DFT results

6-MnP4 [P-1], (001) surface, no spin
functional: r2SCAN meta-GGA
work function: 5.34 eV